| Formula | System | Theory | Remark | Thermochemical onset at 0 K [eV] |
|---|---|---|---|---|
| the gas-phase dissociative ionization e⁻ + Zn(NH2)2 → Zn(NH2)⁺ + NH2 + 2 e⁻ | - | ωB97M-V//ωB97X-D3(BJ) | not checked against measurements | 11.62 |
| gas-phase ion-pair dissociation e⁻ + BCl₂(O₂CH) → BCl(O₂CH)⁺ + Cl⁻ + e⁻ | - | B2GP-PLYP-D3(BJ)//ωB97X-D3(BJ) | not checked against measurements | 8.41 |
| gas-phase dissociative ionization e⁻ + TeH(NHMe) → Te(NHMe) + H⁺ + 2 e⁻ | - | r²SCAN-D4//ωB97X-D3(BJ) | not checked against measurements | 16.07 |
| dissociative electron attachment to gas-phase Si(SiH₃)Cl producing SiCl⁻ and SiH₃ | - | B2GP-PLYP-D3(BJ)//ωB97X-D3(BJ) | not checked against measurements | 1.22 |
| gas-phase dissociative electron attachment e⁻ + MoO2Cl(OMe) → MoO2Cl + OCH3⁻ | - | CCSD(T)//ωB97X-D3(BJ) | not checked against measurements; some of this molecule's thresholds have a large triples correction | 2.70 |
| gas-phase dissociative ionization e⁻ + Ti(NH2)(NMe2) → Ti(NMe2)⁺ + NH2 + 2 e⁻ | - | B2GP-PLYP-D3(BJ)//ωB97X-D3(BJ) | not checked against measurements; a structure keeps a stray imaginary mode; an electronic state is unsure | 9.99 |
| gas-phase dissociative electron attachment e⁻ + Al(OiPr) → Al + OiPr⁻ | - | B2GP-PLYP-D3(BJ)//ωB97X-D3(BJ) | not checked against measurements | 3.36 |
| electron-attachment-induced cleavage of vapor-phase ScCl₂I into neutral ScCl₂ and the atomic iodine anion | - | ωB97M-V//ωB97X-D3(BJ) | not checked against measurements; unsure, as CCSD(T) disagrees | 0.59 |
| reaction TaCl₂(g) + e⁻ → TaCl⁻(g) + Cl(g) | - | ωB97M-V//ωB97X-D3(BJ) | not checked against measurements; includes a large, rough spin-orbit shift; a ground state's spin is unsure | 3.79 |
| electron-induced dipolar dissociation (DD) of an isolated VCl molecule into V⁺ and Cl⁻ | - | PBE0-D3(BJ)//ωB97X-D3(BJ) | not checked against measurements | 7.52 |
| gas-phase dissociative ionization e⁻ + SiMe2(NH2) → SiMe2 + NH2⁺ + 2 e⁻ | - | B2GP-PLYP-D3(BJ)//ωB97X-D3(BJ) | not checked against measurements | 14.55 |
| gas-phase dissociative electron attachment e⁻ + NHtBu → tBu⁻ + NH | parent molecule: tert-butylaminyl radical | PBE0-D3(BJ)//ωB97X-D3(BJ) | not checked against measurements | 3.44 |
| the gas-phase dissociative ionization e⁻ + Pt(CO)2(CNMe) → Pt(CO)2⁺ + CNMe + 2 e⁻ | CNMe: methyl isocyanide | ωB97M-V//ωB97X-D3(BJ) | not checked against measurements; far from the other functionals | 9.84 |
| gas-phase electron-impact dissociative ionization e + ZnCl(NiPr₂) → Zn(NiPr₂)⁺ + Cl + 2e | - | B2GP-PLYP-D3(BJ)//ωB97X-D3(BJ) | not checked against measurements; a ground state's spin is unsure | 11.57 |
| the gas-phase ion-pair formation e⁻ + InOCl → InO⁺ (as loosely held pieces) + Cl⁻ + e⁻ | - | PBE0-D3(BJ)//ωB97X-D3(BJ) | not checked against measurements | 8.50 |
| the gas-phase ion-pair formation e⁻ + ZrCl(NMe2) → Zr(NMe2)⁺ (rearranged) + Cl⁻ + e⁻ | - | ωB97M-V//ωB97X-D3(BJ) | not checked against measurements; a ground state's spin is unsure | 7.33 |
| gas-phase dissociative ionization e⁻ + AlH2(OEt) → AlH(OEt) + H⁺ + 2 e⁻ | - | PBE0-D3(BJ)//ωB97X-D3(BJ) | not checked against measurements | 17.01 |
| reaction AlH₃(py)(g) + e⁻ → AlH₂(py)(g) + H⁻(g) | py: pyridine | r²SCAN-D4//ωB97X-D3(BJ) | not checked against measurements | 2.50 |
| gas-phase dissociative electron attachment e⁻ + AlMe2(CF3) → AlMe(CF3)⁻ + CH3 | - | ωB97M-V//ωB97X-D3(BJ) | not checked against measurements | 1.88 |
| gas-phase dissociative ionization e⁻ + Si(O)HMe → SiHMe⁺ + O + 2 e⁻ | - | r²SCAN-D4//ωB97X-D3(BJ) | not checked against measurements | 14.71 |
| the gas-phase dissociative ionization e⁻ + OsOCl3 → OsCl3 + O⁺ + 2 e⁻ | - | ωB97M-V//ωB97X-D3(BJ) | not checked against measurements | 18.71 |
| reaction SrH₂(g) + e⁻ → SrH⁻(g) + H(g) | - | ωB97M-V//ωB97X-D3(BJ) | not checked against measurements | 1.67 |
| gas-phase ion-pair formation e⁻ + 4-ClC6H4NH2 → C6H6N⁺ (SMILES Nc1cc[c]cc1) + Cl⁻ + e⁻ | parent molecule: 4-chloroaniline | ωB97M-V//ωB97X-D3(BJ) | not checked against measurements | 8.21 |
| gas-phase dissociative ionization e⁻ + Ru(C4H6)(CO)2 → Ru(CO)2 + 1,3-C4H6⁺ + 2 e⁻ | ligand: butadiene | r²SCAN-D4//ωB97X-D3(BJ) | not checked against measurements | 11.40 |
| dissociative electron attachment to gas-phase RuH(PF₃) producing RuH⁻ and PF₃ | - | B2GP-PLYP-D3(BJ)//ωB97X-D3(BJ) | not checked against measurements | 1.73 |
| gas-phase dissociative ionization e⁻ + SiMeEt → SiEt⁺ + CH3 + 2 e⁻ | - | PBE0-D3(BJ)//ωB97X-D3(BJ) | not checked against measurements | 9.87 |
| gas-phase ion-pair dissociation e⁻ + TeH(SiH₃) → Te(SiH₃)⁺ + H⁻ + e⁻ | - | PBE0-D3(BJ)//ωB97X-D3(BJ) | not checked against measurements | 10.59 |
| Zn(CF₃)(g) + e⁻ → Zn(g) + CF₃⁻(g) | - | CCSD(T)//ωB97X-D3(BJ) | not checked against measurements | -1.01 |
| gas-phase dipolar dissociation e⁻ + Sb(SiH₃)₂ → Sb(SiH₃)⁻ + SiH₃⁺ + e⁻ | - | r²SCAN-D4//ωB97X-D3(BJ) | not checked against measurements | 8.94 |
| gas-phase dissociative electron attachment e⁻ + Cu(acac)(NCMe) → Cu(NCMe)⁻ (as loosely held pieces) + acac | NCMe: acetonitrile, acac: acetylacetonato | r²SCAN-D4//ωB97X-D3(BJ) | not checked against measurements | 3.23 |
| gas-phase dissociative electron attachment e⁻ + TiCpBr → TiBr⁻ + Cp | - | PBE0-D3(BJ)//ωB97X-D3(BJ) | not checked against measurements | 3.52 |
| electron-attachment-induced cleavage of vapor-phase TaCl(OH) into neutral Ta(OH) and the atomic chlorine anion | - | ωB97M-V//ωB97X-D3(BJ) | not checked against measurements; a ground state's spin is unsure | 1.44 |